First-principles data

We ran vdW-DF-C09 on iridium replacing germanium in cristobalite-type GeO2 in P41212 (1 out of 8) and found that its net spin moment of the cell is 3 μB and its largest spin moment on one atom is 1.688 μB. When the trigonal CeTi2O6 (11-20) surface in P-31m (7.6 Å thick film) is calculated with DFT-r2SCAN, the ionization energy is 7.09 eV. When the trigonal UCu2P2 (11-20) surface in P-3m1 (3.8 Å thick film) is calculated with rev-vdW-DF2+SOC, the net moment is 0.35 μB/atom. We ran DFT-r2SCAN on the cubic TiVFeCo (110) surface in F-43m (8.2 Å thick film) (remark: doubtful) and found that its net moment is 0.11 μB/atom. When orthorhombic CdMg3S3Se in Amm2 is calculated with PET-OMat-S+D3(BJ) (machine-learned potential), the energy of formation is -1.23 eV/atom. We ran DFT-PBEsol on monoclinic Ba2S5O in C2 (remark: doubtful: it relaxed to a cell whose proportions differ from the given one's by over 8%) and found that its volume is 26.4 Å³/atom. We ran DFT-HSE06 on a neutral rhodium vacancy (next to 10 Pt and 2 Rh) in tetragonal Rh3Pt5 in I4/mmm (in the rhodium-rich limit, using a cell of 32 atoms) (remark: doubtful: it includes the strain energy of another functional's geometry) and found that its defect formation energy is 0.95 eV. We ran DFT-HSE06 on the cubic TaMnFeSn (110) surface in F-43m (8.6 Å thick film) and found that its largest spin moment on one atom is 3.998 μB. When B substituting for Si (site 3 of 6) in GeSi3 in P3m1 (1 in 24) is calculated with AM05 (remark: doubtful: it includes the strain energy of another functional's geometry), the substitution energy is 0.74 eV. We ran rVV10 on a sheet of SnWMoS6 in Cm (1 layer) and found that its calculated band gap is 0.25 eV. When a (110) thin film of CrTi2Te4 (approximately 7 Å thick, indexed in the ordered unit cell, with S on the outermost Te sites) is calculated with DFT-r2SCAN, the largest spin moment on one atom is 3.674 μB. When zinc replacing nickel in tetragonal MnPdNiAu in I-4m2 (1 out of 8) is calculated with r2SCAN+rVV10 (remark: doubtful: it includes the strain energy of another functional's geometry), the substitution energy is -1.15 eV. When the rhombohedral In3Al2N2P3 (11-20) surface in R3m (7.6 Å thick film) is calculated with DFT-r2SCAN, the surface energy is 0.83 J/m2. We ran DFT-PBEsol on As substituting for Se in Ca2SeTe in P4/mmm (10% As) (remark: doubtful) and found that its net spin moment of the cell is 0.250 μB. When a neutral aluminum-on-cobalt antisite defect (8-fold site) in tetragonal Ru2Co3Al5 in P4/mmm (40-atom supercell, elemental reference states) is calculated with SevenNet-0 (machine-learned potential), the defect formation energy is 0.70 eV. We ran MS0 on a neutral Zr vacancy in a sheet of HfZrS4 (24-atom cell) and found that its ionization energy is 6.66 eV. We ran DFT (LDA) on a neutral hydrogen vacancy (site 2 of 2) in monoclinic BaH4O2Br2 in C2/c (36-atom supercell) and found that its net spin moment of the cell is 1 μB and its largest spin moment on one atom is 0.483 μB. We ran DFT-r2SCAN on rhombohedral AgPd5Al9 in R3 and found that its volume is 16.2 Å³/atom. When monoclinic AuAsO3 in C2/m is calculated with DFT-PBEsol, the lowest optical phonon at the zone centre (negative if imaginary) is 88.21 cm⁻¹. We ran SG4 on indium replacing mercury (site 3 of 4) in monoclinic Hg4Zn3Se2Te5 in Cm (1 out of 12) (remark: doubtful: it includes the strain energy of another functional's geometry) and found that its substitution energy is 0.02 eV. When tetragonal W5Mo4 in I4/mmm is calculated with HSEsol, the calculated band gap is 0.00 eV. When silicon replacing bismuth in monoclinic ScBi2AlO6 in P21/c (1 out of 8) is calculated with DFT-PBEsol (remark: doubtful: differences from other cells or methods may come from unequal k-meshes, smearings or other settings), the largest spin moment on one atom is 0.173 μB. We ran OFR2 on orthorhombic V4Cr3Ru in Pmmm and found that its energy of formation is -0.19 eV/atom. We ran rMS-RPBEl on orthorhombic Nb5W3 in Cmmm and found that its density of states within about 0.4 eV of the Fermi level is 0.906 states/eV per atom. We ran r2SCAN+D3(BJ)-ATM on a neutral yttrium vacancy in tetragonal Ca2YCu2 in P4/mbm (30-atom supercell, elemental reference states) and found that its defect formation energy is 1.14 eV. When tetragonal WFeIr2 in I4/mmm is calculated with mBEEF (remark: doubtful: it includes the strain energy of another functional's geometry), the energy of formation is -0.28 eV/atom. When the orthorhombic CrSi2 (010) surface in Fddd (9.5 Å thick film) is calculated with DFT-PBEsol, the largest spin moment on one atom is 1.268 μB. When NiAgAl2 in Fm-3m is calculated with EAM (force field), the volume is 15.9 Å³/atom. We ran DFT-HSE06 on monoclinic CsLiPbSe2 in C2/m and found that its calculated smallest direct gap is 2.279 eV. We ran PET-OMAD-S (machine-learned potential) on Ti3Pd7 in C2/m and found that its bulk modulus is 182 GPa. Experimentally, SiO2 (phase not stated) has a mean surface energy of 0.307 J/m² (silica). When the rutile-type SiO2 (100) surface (8.4 Å thick film) is calculated with DFT-r2SCAN, the surface energy is 1.34 J/m2. When monoclinic Ba4Zn2Bi3Sb in Cm is calculated with DFT-r2SCAN, the energy of formation is -0.92 eV/atom.